Simulation summary

| Crystal | System | Theory | Remark | Result | measured |
|---|---|---|---|---|---|
| film of Bi3Se4 (0001) on Bi2Se3 (0001) | - | r2SCAN+rVV10 | this method failed a lab check: work of separation | work of separation 0.32 J/m² | - |
| SrPd5 (10-10)/SiC (110) (F-43m) interface | - | r2SCAN+rVV10 with HSE06 band edges | this method failed a lab check: a barrier's change between two metals on one substrate | electron barrier 0.74 eV; hole barrier 1.49 eV | - |
| Sb substituting for Ge at the PtGe2(100)/Ge(001) interface | 1.55×10¹⁴ cm⁻² | r2SCAN | the Fermi level reaches a band edge; a lone dopant may differ; an idealized interface; this method failed its lab check | shift of the electron barrier (doped less clean) -0.10 eV | - |
| InxAl1−xP (x = 0.25)/AlAs1−xPx (x = 0.375) heterostructure, strained to In0.25Al0.75P (001) | - | HSE06+SOC | - | electron barrier from the first layer into the second 0.006 eV; hole barrier from the first layer into the second -0.204 eV; calculated first layer's gap 2.195 eV; calculated second layer's gap 1.997 eV | - |
| film of MgO (100) on Rh (100) | - | r2SCAN+rVV10 | this method missed its lab check | static permittivity of the film's bulk crystal along the normal 9.38; electronic permittivity of the film's bulk crystal along the normal 3.01 | - |
| bilayer with MoSi2N4 on top of GeSe | - | HSE06 with r2SCAN's spin-orbit shift | - | calculated lower sheet's gap 1.819 eV; calculated upper sheet's gap 2.396 eV | - |
| InxAl1−xN (x = 0.125)/GaN heterostructure, strained to AlN (0001) | - | HSE06+SOC | - | electron barrier from the first layer into the second -0.580 eV; calculated first layer's gap 4.462 eV; calculated second layer's gap 3.325 eV | - |
| amorphous B0.5Si0.5O1.5N0.17 on GaN | - | r2SCAN | a learned potential made the glass | insulator density 2.021 g/cm³; insulator's optical permittivity 2.222 | - |
| Cu2GeTe3 (101)/Cu2CdSiSe4 (110) interface | - | r2SCAN+rVV10 with HSE06 band edges | this method failed a lab check: a barrier's change between two metals on one substrate | electron barrier 0.75 eV; hole barrier 0.82 eV | - |
| film of LiPd (0001) on PtS2 (0001) | - | r2SCAN+rVV10 | - | shortest distance across 2.18 Å; interface dipole -1.49 eV | - |
| interface between crystalline Zr3HfN4 and a-ZrO2, with 2 interfacial O atoms per nm² | - | r2SCAN | a learned potential made the glass | work function of the parted electrode 4.550 eV; unrelaxed work of separation 4.539 J/m² | - |
| cubic LaAlO3 (110)/c-BN (110) junction | - | r2SCAN+rVV10 with HSE06 band edges | - | valence offset (film less substrate) -1.88 eV; conduction offset (film less substrate) -2.80 eV | - |
| film of Zr3GeO8 (001) on Ba2ZnSb2 (010) | - | r2SCAN+rVV10 | - | work of separation 0.82 J/m²; shortest distance across 2.73 Å; interface dipole 1.20 eV | - |
| interface between crystalline Tl and a-Al2O3 | - | r2SCAN | a learned potential made the glass; this method failed its lab check | effective work function 3.717 eV | - |
| amorphous Y2Zn2O5 on GaN | - | r2SCAN with hybrid band edges | a learned potential made the glass; this method failed a lab check: barrier for electrons | electron barrier 0.509 eV | - |
| Pm-3m TiRe(100) on I4/mmm La2O2Te(101) | - | r2SCAN+rVV10 | this method failed a lab check: work of separation | work of separation 1.66 J/m² | - |
| Cu on 3C-SiC(001) | - | r2SCAN with HSE06 band edges | this method failed its lab check | electron barrier 0.45 eV; hole barrier 1.78 eV | Cu on SiC: Schottky barrier for electrons 1.3 eV (300 K, n-type, highest reported value); Cu on SiC (6H): Schottky barrier for holes 1.6 eV (single crystal, (0001) face, p-type, interface formed at 400 C, current-voltage) |
| NiGe/GaAs (100) Schottky contact | - | r2SCAN | - | interface energy 1.24 J/m² | - |
| Pnma MoO3(100) on I-42d CuAlTe2(001) | - | r2SCAN+rVV10 with HSE06 band edges | - | valence offset (film less substrate) -2.14 eV; conduction offset (film less substrate) -1.05 eV | - |
| PtP2 (100)/CaNb2O4 (100) junction | - | r2SCAN+rVV10 with HSE06 band edges | - | valence offset (film less substrate) -0.37 eV; conduction offset (film less substrate) -0.70 eV | - |
| GaP (110)/Ca4P2O (001) junction | - | r2SCAN+rVV10 with HSE06 band edges | - | valence offset (film less substrate) 0.20 eV; conduction offset (film less substrate) 0.37 eV | - |
| Imm2 Cu2GeTe3(121) on P63/m LaBr3(10-10) | - | r2SCAN+rVV10 | - | shortest distance across 3.26 Å; interface dipole -0.27 eV | - |
| AlxGa1−xN (x = 0.1875)/In0.1875Al0.5625Ga0.25N heterostructure, strained to GaN (0001) | - | HSE06+SOC | - | electron barrier from the first layer into the second -0.102 eV; calculated first layer's gap 3.572 eV; calculated second layer's gap 3.516 eV | - |
| film of LaNbO4 (010) on HfGeTe4 (010) | - | r2SCAN+rVV10 | - | work of separation 0.27 J/m²; shortest distance across 3.16 Å; interface dipole 0.25 eV | - |